Simulation summary

amorphous In-Zn-O with In:Zn = 1:2, O atom (bonded to 2 In and 2 Zn; 3.04 Å from the defect) at an O vacancy with one H 2.9 Å away (charge -1; as H on metal; the missing O was bonded to 1 In and 3 Zn; the metals nearest to the vacant site are Zn at 1.5 Å, Zn at 1.6 Å, Zn at 1.9 Å, In at 2.7 Å and In at 2.9 Å) by HSE06 on r2SCAN geometries (remark: such values missed their lab check; a learned potential made the glass; metals trap two of the electrons, and in HSE06 such forms are almost never as stable as charge +1) → nuclear quadrupole coupling constant C_Q of ¹⁷O -4.08 MHz
TaC (tantalum carbide) (No. 225), under uniaxial tension along [100], all other stress components relaxed by r2SCAN meta-GGA (remark: past the first instability in r2SCAN) → separation of the tantalum–carbon neighbours most extended by the load at 5% applied tensile strain 2.342 angstrom
adsorbed WCl$_{5}$ on bare Pd(111), adsorbed without dissociation, 0.95/nm² by rev-vdW-DF2 (remark: the same calculation in r2SCAN+rVV10 missed its lab check) → energy of adsorption, negative when adsorption is favorable -3.14 eV
monoclinic hafnium oxide (No. 14), $\mathrm{Sn_{Hf}}$-$\mathrm{Nb_{Hf}}$, charge 0, spin 1/2, about C1 symmetry, nucleus: Nb with 7 O at 1.98 to 2.27 Å, part of the defect and with the most spin by DD-PBE0 on HSE06 geometries (remark: not checked against measurements) → eQV_zz/h of the ⁹³Nb nucleus 123 MHz
alpha-Al2O3 (R-3c), C on Al's site next to Zr on Al's site, charge +1, spin 1/2, about C3 symmetry, nucleus: Al with 6 O at 1.82 to 2.14 Å, 3.19 Å from the atom with the most spin, mean of 3 alike by PBEsol on HSE06 geometries (remark: this charge is never the stable one; the isotropic part lacks core polarization) → isotropic hyperfine parameter a for ²⁷Al 16.4 MHz, b(²⁷Al) = (A$_{∥}$ − A$_{iso}$)/2 1.47 MHz
clean Si(100)-p(2×2) asymmetric-dimer surface after addition of 8.5 F/nm², one impact of a neutral 25 eV Ar atom, normal impact, in-plane distance from the aim point 0.78 Å for F (height 1.4 Å) and 0.24 Å for Si (depth 0.1 Å), sample at 0 K, depths referenced to the topmost host atom, negative outward by r2SCAN molecular dynamics (remark: one trajectory, not a mean) → depth of the incident particle at 68.4 fs -0.90 angstrom, depth of the incident particle at 109.2 fs -1.07 angstrom, depth of the incident particle at 151.1 fs -1.46 angstrom, depth of the incident particle at 235.1 fs -2.40 angstrom, depth of the incident particle at 277.1 fs -2.90 angstrom
the reaction Rh(CH2CHCH2)(CO)2* → Rh(CO)2* + CH2CHCH2* on Rh(211) precovered with 7.5 O per nm², 1.07 nm² cell by RPBE//rev-vdW-DF2 (remark: the layer rearranges into a higher form than its reference, and a lower one may exist; the top lies below the separated reactants or products) → activation barrier relative to the adsorbed reactant -0.04 eV, E$_{TS}$ − E(gas-phase reactant) -0.24 eV
otherwise uncovered AlAs(110), reaction Cl* + H* → HCl(g) (recombinative desorption) at two bonded surface atoms (Al-Cl and As-H), in-plane supercell area of 1.36 nm² by r2SCAN+rVV10 (remark: not checked against measurements) → reaction energy to the separated products 1.82 eV, E$_{adsorbed}$ products − E$_{reactants}$, before desorption 1.39 eV, desorption energy E$_{des}$ of the gaseous product 0.44 eV
amorphous In-Ga-Zn oxide (In:Ga:Zn = 1:1:2), O atom (bonded to 1 Ga and 3 Zn; 2.67 Å from the defect) at an O vacancy (charge +2; the missing O was bonded to 4 Zn; nearest metals Zn at 1.9 Å, Zn at 2.2 Å, Zn at 2.4 Å, Zn at 2.7 Å and Zn at 2.9 Å) by r2SCAN meta-GGA (remark: not checked against measurements; a learned potential made the glass; without the cell's charged background, about 0.2 eV higher per unit of positive charge; with the core hole its sign may differ) → initial-state chemical shift of the O 1s binding energy from its mean in the defect-free film 0.61 eV, initial-state ΔBE(O 1s) vs. the same atom without the defect 0.33 eV
H-phase MoTe$_{2}$ monolayer supported on a polar α-In$_{2}$Se$_{3}$-like Ga$_{2}$Te$_{3}$ monolayer, 2×2 on √3×√3 cells, rotated by 30°, the polar layer strained to fit, as the polar layer's dipole switches from away from H-MoTe2 to toward it by optB86b-vdW (remark: not checked against measurements; rough, as the gap is nearly or fully closed) → change in the vacuum-to-vacuum electrostatic potential difference, Δ(φ$_{above}$ − φ$_{below}$) 1.317 V, change in the valence band offset (H-MoTe2's edge minus the polar layer's) -0.575 eV, change in the conduction band offset (H-MoTe2's edge minus the polar layer's) -0.604 eV, change in the mean electrostatic potential at H-MoTe2's atoms relative to the polar layer's 0.571 V
amorphous 1:3:2 indium-gallium-zinc oxide, Ga atom (bonded to 5 O at 1.85 to 1.98 Å), sample 8, generated by quenching, no defect introduced by LAK on r2SCAN geometries (remark: such values missed their lab check; a learned potential made the glass) → nuclear quadrupole coupling constant C_Q of ⁷¹Ga 6.5 MHz
amorphous HfO2 on amorphous In3GaZn2O8, Al on In's site with added H (charge +1; 0.6 Å into the amorphous In3GaZn2O8 from the interface; nearest its centre are O at 1.1 Å, Al at 1.3 Å and H at 1.3 Å) in a stack by PBEsol on HSE06 geometries (remark: atoms' shifts narrowly missed their lab check; one small model of the interface) → defect-induced initial-state O 1s core-level shift for one atom 1.1 Å from the defect center -0.48 eV, defect-induced initial-state O 1s core-level shift for one atom 1.7 Å from the defect center -0.14 eV, defect-induced initial-state O 1s core-level shift for one atom 2.1 Å from the defect center -0.11 eV, defect-induced initial-state O 1s core-level shift for one atom 2.3 Å from the defect center 1.00 eV, defect-induced initial-state Zn 2p core-level shift for one atom 2.6 Å from the defect center 0.14 eV, defect-induced initial-state In 3d core-level shift for one atom 2.7 Å from the defect center 0.16 eV
reaction MoH2Cp2* → MoH2(Cp)* + (Cp)* on Mo(110) precovered with 10.3 CO per nm², in-plane cell area 1.75 nm² by harmonic transition-state theory on RPBE//rev-vdW-DF2 (remark: the saddle has no imaginary mode on a rigid slab; any barrier to entering the layer is left out; may be too fast, as any rise to the separated fragments isn't counted) → log10(reaction probability per collision from the gas) at 300 °C, site blocking by the layer ignored -31.5
a single Ru adatom on bare GaAs(110) by rev-vdW-DF2 (remark: the same calculation in r2SCAN+rVV10 missed its lab check on barriers; the adatom is only metastable, as it can enter the surface; a lower site may have been missed; the adatom is metastable, as it's lower once it enters or rearranges the surface; it may sink or react before it hops; it lies within the top layers, so is no ordinary adatom; the saddle lies beneath the surface; assumes that the spin changes freely along the path; functionals disagree on its spin) → E$_{a}$ for hopping along the second-fastest diffusion direction 0.991 eV
monoclinic zirconia, $\mathrm{Mg_{Zr}}$-$\mathrm{Hf_{Zr}}$, charge -1, spin 1/2, about C1 symmetry, nucleus: Zr with 7 O at 2.03 to 2.25 Å, 2.2 Å from the atom with the most spin by PBEsol on HSE06 geometries (remark: this charge is never the stable one) → C$_{Q}$(⁹¹Zr) 12.4 MHz, Voronoi atomic spin population ρ -0.012 electrons
a regular Si-Si bond with added 2 H near the interface of Si4O5N2 on Si(001), 0.1 Å into the amorphous Si4O5N2 from interface 2 by HSE06 hybrid DFT (remark: one site in one model; the passivant doesn't stay bonded at the defect; the defect moves or rebonds away from this site) → M$_{tot}$ (spin) for charge state +1 1 Bohr magnetons, largest Hirshfeld atomic magnetic moment, on Si, in charge state +1 0.38 Bohr magnetons
proton bound to O at the head-to-tail 90° domain wall on (101) in tetragonal PbTiO3, charge: +1, defect position (nonpolar parent cell): (0, 0.5, 0.5), domain-wall area per defect: 89 Å² by r2SCAN+rVV10 (remark: not checked against measurements; a lower bound) → domain-wall propagation barrier in the absence of the defect, at equal wall area 0.043 eV
cubic indium oxide, $\mathrm{N_{O}}$-$\mathrm{Mg_{In}}$, lowest-energy structure taken separately for each charge by DD-r2SCAN (remark: not checked against measurements) → relaxation volume ΔV$_{rel}$ of the +2 charge state, Fermi energy at the valence band edge 4.1 Å^3, relaxation volume (charge state +2, electron reservoir at the CBM) 15.5 Å^3
ZrSi$_{2}$ (zirconium disilicide) (No. 63), freestanding [001]-oriented nanowire, 1.32 nm in diameter,, wire stoichiometry Zr$_{10}$Si$_{20}$, 30 atoms in the 1D unit cell by PBEsol on rescaled r2SCAN geometries → Fermi-level DOS per atom 0.413 states/(eV atom)
InAs (indium arsenide) (No. 216), shear plane (110), shear direction [001], remaining stresses zero by r2SCAN meta-GGA (remark: this method missed its lab check) → ideal shear strength τ$_{max}$ (first peak of true stress vs. strain) 9.24 GPa, τ$_{ideal}$/G 0.240
AlSc (No. 221), antimony diffusion by exchange with a vacancy, substitutional on the Sc site, paired with V_Sc by optB86b-vdW on r2SCAN geometries (remark: the same calculation in r2SCAN missed its lab check; the whole cell distorts, so it may depend on the cell's size; may not be converged with the cell's size; an upper bound) → diffusion activation energy at constant vacancy concentration 0.54 eV
a-Na$_{2}$Si$_{2}$O$_{5}$, one H2 molecule, at one cell's bottleneck, in a ring of 2 Na, 5 Si and 7 O atoms, centred 1.1 Å from the nearest atom of the undisturbed glass, closest contact H to O 2.15 Å by r2SCAN+rVV10 (remark: not checked against measurements; a learned potential made the glass; bonds of the glass change; one of the path's saddles is unconfirmed, so the barrier may be too low) → E$_{TS}$ − E$_{gas}$ for permeation (TS: highest point of the easiest path through the glass, gas: free-gas reference state) 0.42 eV, overall diffusion barrier along the optimal minimum-energy path (MEP) through the glass, referenced to the lowest-energy site 0.56 eV, permeation-barrier zero-point correction ΔE$_{ZPE}$ 0.12 eV
gaseous Ru(PhEt)(cod), name: (1,5-cyclooctadiene)(ethylbenzene)ruthenium by binary-encounter-Bethe (BEB) theory on G0W0 levels//ωB97X-D3(BJ) (remark: not checked against measurements) → total electron-impact ionization cross section at 8 eV 0.743 Å², total electron-impact ionization cross section at 10 eV 2.85 Å², total electron-impact ionization cross section at 12 eV 5.70 Å², total electron-impact ionization cross section at 15 eV 11.9 Å², total electron-impact ionization cross section at 20 eV 23.0 Å², total electron-impact ionization cross section at 30 eV 38.5 Å²
reaction Ru(EtCp)2* + H* → Ru(EtCp)* + EtCpH* on Ru(10-11), EtCpH: 1-ethylcyclopentadiene by r2SCAN+rVV10//rev-vdW-DF2 (remark: the same calculation in rev-vdW-DF2 missed its lab check; the path may rise further; only an estimate, as no saddle converged) → E$_{act}$ vs. separately adsorbed reactants 1.65 eV
low-density a-SiO$_{2}$, reaction Si-O + NH3 → Si-NH2 + H-O of one molecule with one Si-O bond, for the bond with the lowest-lying transition state identified by r2SCAN+rVV10 (remark: barely checked against measurements; the glass is a bond-switching model; probably about 0.2 eV too low, to judge by coupled cluster on molecules) → E$_{act}$ with respect to the molecule's most favorable state next to the bond 1.42 eV
Mn-doped SiGe (F-43m, 7.3×10²⁰ cm⁻³, 3.12% of Ge sites substituted), ordered alloy phase, periodic dopants in the neutral charge state, undoped r2SCAN lattice vectors, spin-orbit effects omitted by HSE06 on r2SCAN geometries (remark: not checked against measurements) → CB group velocity divided by that of the pristine host, corrected for supercell folding and taken at the level one electron per impurity atom would reach 0.98, retained spectral weight (unfolded conduction band, at the level for 1 electron/dopant) 89 %, Mn character of the conduction band at the Fermi level corresponding to one electron per dopant 7.4 %, wavefunction weight of the undoped conduction band on the replaced atom, at the nominal Fermi level for one electron per impurity atom 1.7 %
reaction Hf(CH3O)(MeCp)2(CH3)(NH2)* → Hf(CH3O)(MeCp)2(NH2)* + CH3* on Hf/N-terminated HfN(100) by harmonic transition-state theory on rev-vdW-DF2 (remark: this method missed its lab check on barriers; only an estimate, as no saddle converged) → log10(k$_{f}$/s⁻¹) at 200 °C 2.9, log10(k$_{f}$/s⁻¹) at 300 °C 4.7, log10(k$_{f}$/s⁻¹) at 400 °C 5.9, log10 of the reverse rate constant in s⁻¹ at 300 °C, per site at unit coverages -5.8
the reaction H2* → 2 H* on Co/Si-terminated CoSi(100) precovered with 8.5 Cl per nm², 1.17 nm² cell by r2SCAN+rVV10//rev-vdW-DF2 (remark: the same calculation in rev-vdW-DF2 missed its lab check on clean surfaces' barriers; the surface itself rearranges; the slab's lower magnetic state isn't used) → activation barrier relative to the adsorbed reactant 0.10 eV, reverse reaction barrier with respect to separately adsorbed products 0.32 eV, TS energy shift, covered minus clean surface, gas-referenced 0.29 eV
a free-standing (110) film of 6 cation layers cut from rutile (P42/mnm) TiO2, 2×1 cell, bare, doped with 1 Si for Ti per 38 Å² cell, dopants in the outermost cation layer by one-shot HSE06 on r2SCAN+rVV10 orbitals and geometries (remark: not checked against measurements; one-shot gaps come out too wide in this compound; the k-mesh can miss a band edge) → electron affinity χ on the dopant side 4.45 eV, far-side electron affinity 4.35 eV, calculated bandgap energy (counting any surface states) 3.94 eV
InAlP2 (P-4m2), Ta on Al's site, with the pure elements as reservoirs by rev-vdW-DF2 with HSE06 band edges (remark: not checked against measurements) → midgap formation energy 2.56 eV, preferred defect charge q with the electron chemical potential at mid-gap 1 e
AlH3(N(CH3)3) adsorbed on Al-terminated γ-TiAl(110) precovered with 3.7 N(CH3)2 per nm², in-plane cell area 1.37 nm² by rev-vdW-DF2 (remark: the layer rearranges into a higher form than its reference, and a lower one may exist; an adsorbed state may be short-lived) → shortest bond from adsorbate Al to surface Al 2.57 angstrom, minimum adsorbate–surface Al–Ti distance 2.65 angstrom, minimum adsorbate–surface H–Ti distance 1.88 angstrom, minimum adsorbate–surface H–Al distance 1.76 angstrom, r(Al–N) within the adsorbate 2.09 angstrom, maximum C-N bond length within the adsorbate 1.49 angstrom
gas-phase protolysis Co(EtCp)2 + CH3OH → Co(CH3O)(EtCp) + EtCpH, EtCpH: 1-ethylcyclopentadiene by transition-state theory with Eckart tunneling on ωB97M-V//ωB97X-D3(BJ) (remark: this method missed its lab check on rates; needs a change of spin, so may be far slower; another path, which needs no crossing of spins, may set the rate) → log10(k/k$_{coll}$) at 100 °C, quartet path, high-pressure limit -13.6, log10(k/k$_{coll}$) at 200 °C, quartet path, high-pressure limit -11.8, log10(k/k$_{coll}$) at 300 °C, quartet path, high-pressure limit -10.6, log10(k/k$_{coll}$) at 400 °C, quartet path, high-pressure limit -9.7